{"compound": "PtPdTe4", "space_group": "P21/c", "system": "-2.4% uniaxial strain along [001]", "method": "PET-OMAD-S (machine-learned potential)", "energy relative to the unstrained structure [meV atom⁻¹]": 2.767, "σ (uniaxial, tension positive) [GPa]": -1.605}
{"compound": "rutile manganous fluoride", "method": "DFT (r2SCAN)", "CBM effective mass [m_e]": 0.53}
{"compound": "cubic perovskite barium metatitanate", "system": "+1.5% shear strain between [001] and [110]", "method": "DFT-PBEsol", "CBM effective mass [m_e]": 0.56, "observed": "unstrained BaTiO3 (P4mm): electron mass 6.5 m_e"}
{"compound": "La2FeBiO6", "space_group": "R-3", "method": "LDA+U", "remark": "not the ground state", "net magnetization [Bohr magnetons per atom]": 0.50}
{"compound": "SnSiO4", "space_group": "P21", "system": "+1% biaxial strain in the (010) plane, other dimensions held", "method": "DFT-PBEsol", "energy relative to the unstrained structure [meV atom⁻¹]": 0.118, "avg. in-plane stress (+ = tension) [GPa]": 0.508}
{"compound": "CdZnMo2O8", "space_group": "P2", "system": "+1.6% biaxial strain in the (100) plane, other dimensions held", "method": "DFT-PBEsol", "CBM effective mass [m_e]": 1.50}
{"compound": "TaWSSe3", "space_group": "P3m1", "method": "DFT (r2SCAN)", "remark": "doubtful: it includes the strain energy of another functional's geometry", "E_form [eV per atom]": -0.82}
{"compound": "HfMoO5", "space_group": "Pm", "system": "+1.5% biaxial strain in the (001) plane", "method": "DFT-PBEsol", "volume [Å³/atom]": 13.7}